compound  symmetry  system  functional  remark  result  observed
La₃Se₂S  Immm, no. 71  -  MACE-MPA-0 (machine-learned potential)  without LO-TO splitting  maximum zone-center phonon frequency (no LO-TO splitting) 230 cm^-1  -
MgY₂Ag  Amm2, no. 38  -  HSE06  doubtful: it includes the strain energy of another functional's geometry  ΔEf -0.13 eV per atom  -
LuBiO₄  I4₁/amd, no. 141  -  PBEsol  doubtful  harmonic mean of the directional hole effective masses 1.181 m_e  -
Ta2MoS5Se  Cm  -  r²SCAN+D3(BJ)-ATM+SOC  -  electronic density of states near the Fermi level (within about 0.2 eV) 0.576 states/eV per atom  -
C₁₈H₁₀F₃NO₆S₄  P1̄, no. 2  P = 2 GPa  HSE06+D3(BJ)  doubtful: the cell isn't fully relaxed  theoretical energy gap 1.76 eV  -
Fe3NiSi4  R3  at 5 GPa  GAM  -  theoretical energy gap 0.00 eV  -
Pb₂Ge₃C  P3m1, no. 156  -  r²SCAN+SOC  -  volume 24.3 Å^3/atom  -
nickel(II) tungstate  P2/c, no. 13  P = 8 GPa  HLE17  -  magnetization M 0.33 μB/atom  -
CsClF6  R-3  -  HSE06  -  threshold energy for strong absorption (10 per micrometer) 4.671 eV; spectral reflectance at 589 nm 6.724 %; optical constant n at 589 nm 1.700; k (589 nm) 0.000  -
C₂H₆Zn  P2₁/c, no. 14  P = 6 GPa  evGW@r²SCAN  -  theoretical smallest valence-to-conduction band gap at the same k-point 7.075 eV  -
SrCuO₂  Cmcm, no. 63  -  HISS  -  highest spin magnetic moment among all atomic sites 0.767 Bohr magnetons  -
Bi₃SbV₄O₁₆  P2, no. 3  -  revM06  -  theoretical smallest valence-to-conduction band gap at the same k-point 4.861 eV  -
chalcopyrite silver thiogallate  I4̄2d, no. 122  (100) in-plane biaxial strain of +3.6%, no out-of-plane cell relaxation  r²SCAN  -  threshold energy for strong absorption (10 per micrometer) 2.747 eV; spectral reflectance at 589 nm 22.19 %; optical constant n at 589 nm 2.767; k (589 nm) 0.189; optical constant n at 193 nm 2.464; k (193 nm) 1.486  unstrained AgGaS2 (chalcopyrite, I-42d): refractive index = 2.4 (mid-infrared)
Ti₄AlSiC₂  P6̄m2, no. 187  -  r²SCAN+SOC  -  ΔEf -0.86 eV per atom  -
Mg7Se5Te2  R3m  -1% uniaxial strain along [11-20]  r²SCAN  -  volume 28.1 Å^3/atom  -
Fe₂CoNi  I4/mmm, no. 139  -  WC  doubtful: it includes the strain energy of another functional's geometry  ΔEf 0.01 eV per atom  -
Mg₈Cu₅AuGe₂  C2/m, no. 12  P = 4 GPa  PBEsol  -  theoretical energy gap 0.00 eV  -
MoCr₅AlGa  Pmm2, no. 25  under biaxial strain of +2.4% in the (001) plane  GAM  -  electronic density of states near the Fermi level (within about 0.2 eV) 0.679 states/eV per atom  -
Cd4Se2STe  P1  P1 order with 60% unlike pairs  r²SCAN  -  ΔEf -0.70 eV per atom  -
In₃GaAl₂As₆  Cm, no. 8  -  PBEsol  -  k (193 nm) 2.422  -
Nb₃Mo₃Ni₂  P4mm, no. 99  -  PBEsol  without LO-TO splitting  maximum zone-center phonon frequency (no LO-TO splitting) 263 cm^-1  -
KHg2PSe4  I222  -  MGGAC  -  average electron effective mass 0.20 m_e  -
InGa₃AsBi₃  Amm2, no. 38  -  r²SCAN  -  G_Hill 22.07 GPa; Young's modulus (Voigt–Reuss–Hill average) 56.99 GPa; Poisson's ratio νH in the Hill approximation 0.291; aggregate compressional wave velocity VP 3.305 km/s; vt (polycrystal) 1.795 km/s; Debye temperature from elastic constants 189.6 K  -
Na₂Li₂MoO₄  C2/m, no. 12  -  r²SCAN  -  electronic density of states near the Fermi level (within about 0.2 eV) 0.356 states/eV per atom; spin polarization near the Fermi level 100 %  -